- CaSi$_{10}$N$_{14}$ in P3m1: r²SCAN G-modulus 150 GPa, Young's modulus E 370 GPa
- Ca$_2$RuH$_6$ in Fm-3m: r²SCAN total magnetic moment per atom 0.0 Bohr magnetons per atom
- SrMoSiO6 in P2/c: r²SCAN ρ 3.97 g/cc, energy above the convex hull of competing phases 65 meV atom⁻¹, cohesive energy of the solid 6.03 eV atom⁻¹
- LaTaCuSi in Amm2: r²SCAN (remark: the magnetic order is undecided) highest magnetic moment on any atom 0.07 Bohr magnetons, μ_0M_s 0.01 T, abs((N_↑ − N_↓)/(N_↑ + N_↓)) at E$_F$ 7 %, energy of the lowest non-ferromagnetic order relative to the ferromagnetic state 1 meV per magnetic atom
- NiCoIr$_2$O$_6$ in P2$_1$/m: r2SCAN+U ρ 9.22 g/cc, energy above the convex hull of competing phases 158 meV atom⁻¹
- NbCrSn$_4$ in F222: r²SCAN ΔE$_f$ 0.0 eV atom⁻¹
- Ni$_3$SiO$_5$ in R-3m: r2SCAN+U ΔE$_f$ -1.7 eV atom⁻¹
- Zr$_3$GeO$_8$ in I-42m: HSE06 theoretical minimum direct energy gap 5.98 eV, theoretical E$_{gap}$ with SO coupling 5.76 eV, ρ 6.03 g/cc, energy above the convex hull of competing phases 6 meV atom⁻¹